Computed values

Formula; Symmetry; Case; Functional; Remark; Result
single Cd atom on freestanding 1H-TaS2 monolayer with one S vacancy in the top S layer; -; at the first-order saddle point of the penetration path; rev-vdW-DF2; -; structural deformation energy of the sheet 4.30 eV
surface reaction Mo(PF3)2_ads → Mo(PF3)_ads + PF3_ads on Mo3Si(110), Si termination; -; -; harmonic transition-state theory on r²SCAN+rVV10//rev-vdW-DF2; the same calculation in rev-vdW-DF2 missed its lab check on barriers; "200 °C forward rate constant, log10(k/s⁻¹) -0.4; 300 °C forward rate constant, log10(k/s⁻¹) 2.1; 400 °C forward rate constant, log10(k/s⁻¹) 3.9; log10 of the reverse rate constant in s⁻¹ at 300 °C, per site at unit coverages 3.2"
aqueous cleavage of the Si-O bond of Si(CH3)3-OSiH3 (a cluster model of a low-k organosilicate) by acetic acid; -; 3 additional explicit H₂O, etchant at 1 mol L⁻¹, associative reaction path; ωB97M-V/SMD//B3LYP-D4; "this method missed its lab check; the change with temperature is unreliable"; "activation free energy at 80 °C (largest rise from the reactants or any earlier minimum) 126.1 kJ/mol; decadic logarithm of the Eyring–Polanyi rate per bond in s⁻¹ at 80 °C with etchant at 1 mol dm⁻³ -5.8"
tetragonal (P42/nmc) Hf0.5Zr0.5O2 with Si on 6.25% of the cation sites and uncompensated vacancies on 3.12% of the O sites; -; stress-free, one quasi-random Hf15Zr15Si2O62 cell; r²SCAN+rVV10; the tetragonal cell is distorted, and is tetragonal only on average; "CN_eff(Si) 3.5; mean interatomic distance from Si to its bonded neighbors 1.706 angstrom; CN_eff(Hf) 6.4; mean interatomic distance from Hf to its bonded neighbors 2.121 angstrom; CN_eff(Zr) 6.3; mean interatomic distance from Zr to its bonded neighbors 2.141 angstrom"
Σ3 (55-7)/(-1-13)[1-10] asymmetric tilt grain boundary in rock-salt TiN; -; -; PBEsol + Landauer transport; the same calculation in r2SCAN missed its lab check on pure metals' clean boundaries; "Sharvin-corrected specific resistance 1.29 fΩ m²; mean electron reflection probability for incidence from the (55-7) grain 63.2 %; mean electron reflection probability for incidence from the (-1-13) grain 61.0 %; area-normalised Landauer conductance, G/A 0.4819 ×10¹⁵ S/m²"
amorphous In-Ga-Zn-O (In:Ga:Zn = 1:2:1); -; "O atom (bonded to 2 Ga and 1 Zn; 3.57 Å from the defect) at interstitial H (charge -1; as a hydroxyl; nearest metals Ga at 2.3 Å, In at 2.5 Å, Ga at 2.6 Å, In at 2.8 Å and Ga at 2.9 Å)"; DFT (r2SCAN); "not checked against measurements; a learned potential made the glass; it may ionize in a larger cell; metals trap two of the electrons, and in HSE06 such forms are almost never as stable as charge +1; includes a lasting rearrangement of the glass; without the cell's charged background, about 0.2 eV higher per unit of positive charge; with the core hole its sign may differ"; "initial-state O 1s core-level binding energy shift relative to the O average in the defect-free film -0.63 eV; initial-state O 1s core-level binding energy shift relative to the same atom in the defect-free structure 0.01 eV"
otherwise Br-terminated Si(001)-(2×1); -; reaction BH3(g) → BH2* + H* (dissociative adsorption) at the two atoms of one dimer (bare Si and bare Si), surface cell area 2.36 nm²; RPBE//r²SCAN+rVV10; "r2SCAN+rVV10 missed its lab check on barriers; a higher saddle may lie on the way; the saddle covers only a later part of the step"; "energy barrier measured from the start of the path 0.05 eV; ETS − E(separated reactants) -1.60 eV; backward reaction barrier 0.06 eV"
InP:Cd (F-43m, N_Cd = 6.1×10²⁰ cm⁻³, 3.12% of In sites); -; non-SOC calculation, ordered array of charge-neutral dopants, undoped r2SCAN+rVV10 cell parameters; HSE06 on r²SCAN geometries; not checked against measurements; "number of free holes contributed by each dopant atom 1; calculated Eg (undoped host) 1.393 eV"
SiO2(0001) (α-quartz) with a surface hydroxyl density of 9.7 nm⁻² in the form of geminal silanols; -; etch step (*O)2Si(OH)2 + HF(g) → (*O)SiF(OH)2 + *OH (HF breaking the Si-O back bond, with a neighbouring group of the surface as the proton's relay), surface unit cell of 1.44 nm²; r²SCAN+rVV10; "this method missed its lab check on barriers; a higher saddle may lie on the way"; "reaction barrier with respect to the adsorbed reactant 1.77 eV; ETS − E_separated reactants 1.19 eV; backward reaction barrier 0.76 eV"
gaseous TaCl(NH2); -; name: amidochlorotantalum; ωB97M-V//ωB97X-D3(BJ); "a ground state's spin is unsure; spin-contaminated"; "contribution of tantalum 6s atomic orbitals to the molecular orbital that loses an electron on vertical ionization 55 %; contribution of tantalum 5d atomic orbitals to the molecular orbital that loses an electron on vertical ionization 41 %; root-mean-square (RMS) radius of the orbital from which the electron is removed in vertical ionization 1.7 angstrom"
CH2C(O)CHC(CH)O* + O* → CH2C(O)CHC(C)O* + OH* on Mo(111); -; -; RPBE//rev-vdW-DF2; -; E_act vs. separately adsorbed reactants 1.11 eV
a-In-Zn-O (cation ratio In:Zn = 1:2); -; "In atom (bonded to 4 O; 3.33 Å from the defect) at an O vacancy holding two H (charge +2; as one H on metal and a hydroxyl; the missing O was bonded to 2 In and 2 Zn; nearest metals Zn at 2.0 Å, In at 2.1 Å, In at 2.6 Å, Zn at 3.0 Å and Zn at 3.0 Å)"; DFT (r2SCAN); "not checked against measurements; a learned potential made the glass; without the cell's charged background, about 0.2 eV higher per unit of positive charge; with the core hole its sign may differ"; "initial-state In 1s core-level binding energy shift relative to the In average in the defect-free film 0.29 eV; initial-state In 1s core-level binding energy shift relative to the same atom in the defect-free structure 0.10 eV"
gaseous SnH2(PMe3)⁻; -; doublet, in loosely held pieces, anion of: dihydrido(trimethylphosphine)tin; ωB97X-D3(BJ); -; "Hirshfeld partial charge on tin -0.50 e; Hirshfeld atomic spin population of tin 0.91"
amorphous InGaZnO4 (cooled at 270 K/ps); -; "Ga atom (bonded to 4 O; 3.54 Å from the defect) at an O vacancy holding one H (charge -1; as H on metal; the missing O was bonded to 1 In, 1 Ga and 2 Zn; nearest metals Zn at 1.8 Å, In at 2.0 Å, Ga at 2.2 Å, Zn at 2.3 Å and In at 3.4 Å)"; DFT (r2SCAN); "such values missed their lab check; a learned potential made the glass; it may ionize in a larger cell; metals trap two of the electrons, and in HSE06 such forms are almost never as stable as charge +1; includes a lasting rearrangement of the glass"; "quadrupole interaction constant C_Q of the ⁷¹Ga nucleus -23.1 MHz; asymmetry parameter η of the electric field gradient tensor 0.46"
dimerized (100) surface of Si0.5Ge0.5 with (2×1) periodicity and one chlorine atom adsorbed on each dimer atom; -; "surface Si atom (bonded to Cl, Si and 2 Ge; 2.1 Å below the surface's top heavy atom; one of 2 alike)"; HSE06 ΔSCF on r²SCAN+rVV10 geometries; one random arrangement of the alloy; "Si 2p3/2 binding energy (referenced to the vacuum level, calibrated to one measured line) 106.21 eV; silicon 2p3/2 core-electron binding energy shift (ΔCEBE) from the same level in the substrate 0.77 eV"
Rh; Fm-3m; in shear on (111) along [-1-12], other stresses relaxed; DFT (PBEsol); the same calculation in r2SCAN missed its lab check; ideal shear strength (ISS) taken as the first peak in true stress 22.3 GPa
β-Si3N4(0001) functionalized with NH2 at 6.0/nm² and NH at 6.0/nm²; -; band of the antisymmetric N-H stretch of weakly hydrogen-bonded NH2 bonded to Si (2 modes per cell) at the reacting site before the step N-H* + SiMe2(NMe2)2 → N-SiMe(NMe2)2* + CH4, 1.5 nm² supercell; DFT (PBEsol); such values missed their lab check in r2SCAN+rVV10; intensity-weighted mean harmonic frequency 3509 cm-1
reaction Ru(tmm)(CO)3* → Ru(CO)3* + tmm* on Al-terminated RuAl(100); -; tmm: trimethylenemethane; rev-vdW-DF2; this method puts whole depositions too far uphill; ΔrE for separately adsorbed species -2.79 eV
Hf0.5Zr0.5O2:Lu (Pca2₁, 6.25% cation-site substitution, 1.56% of O sites vacant for charge balance); -; zero stress, single Hf15Zr15Lu2O63 SQS cell, homogeneous polarization switching with polar and spacer layers interchanged; DFT (LDA); not checked against measurements; "polarization reversal barrier 45.0 meV per formula unit; E_reversed − E_initial (dopants fixed in place) 15.8 meV per formula unit; Ps = ΔP/2 along the c axis 51.8 μC cm⁻²"
wz-AlN with B on 25% of all cation sites, added plane by plane to adjacent (0001) layers; -; Al36B12N48 cell at zero stress, uniform ferroelectric switching through the h-BN-like structure; DFT (r2SCAN); "the same calculation in r2SCAN+rVV10 missed its lab check; real films switch at far lower fields"; "intrinsic coercive field from the maximum slope of the switching path, forward 58.1 MV/cm; Ec,int from the path's maximum slope, backward direction 58.0 MV/cm"
CH3O on Al/Ir-terminated IrAl(110); -; -; optB88-vdW//rev-vdW-DF2; the same calculation in rev-vdW-DF2 missed its lab check; energy of formation from CH4(g), H2O(g) and H2(g) 0.20 eV
amorphous MoO3 with 4.1 × 10¹⁴ OH/cm² (model of Mo native oxide); -; "H2 adsorbed on a full inhibitor layer of (dimethylamino)trimethylsilane (bound by SiMe3(NMe2) + H* → SiC3H9* + C2H7N; 2.7 per nm²), 1.46 nm² surface unit cell"; optB88-vdW//r²SCAN+rVV10; "r2SCAN+rVV10 missed its lab check on layers' densities and losses; one patch of a glass that a learned potential made"; E_ads of the molecule (negative = bound) -0.03 eV
a shorted capacitor of polar (Pca21) Hf0.5Zr0.5O2 (001) between W(110) electrodes; -; 8 cation planes thick, ordered alloy, bcc W strained to fit the film, abrupt single-domain model, polarization counted from cubic fluorite, with 1/2 F added for each outermost cation at its top interface, polarized away from the top interface, planes counted from the interface that the polarization points away from; r²SCAN+rVV10; not checked against measurements; "out-of-plane polar cation–anion displacement in cation layer 2 0.30 angstrom; out-of-plane polar cation–anion displacement in cation layer 3 0.31 angstrom; out-of-plane polar cation–anion displacement in cation layer 4 0.32 angstrom; out-of-plane polar cation–anion displacement in cation layer 5 0.32 angstrom; out-of-plane polar cation–anion displacement in cation layer 6 0.32 angstrom; out-of-plane polar cation–anion displacement in cation layer 7 0.32 angstrom"
hydroxylated monoclinic ZrO2(-111) with 4.5 bridging OH nm⁻²; -; "bis(ethylcyclopentadienyl)ruthenium adsorbed on a full inhibitor layer of aniline (bound by aniline + OH* → C6H6N* + H2O; 2.3 per nm²), less one molecule per cell,, 1.33 nm² surface unit cell"; ωB97M-V//r²SCAN+rVV10; not checked against measurements; E_ads of the molecule (negative = bound) -1.37 eV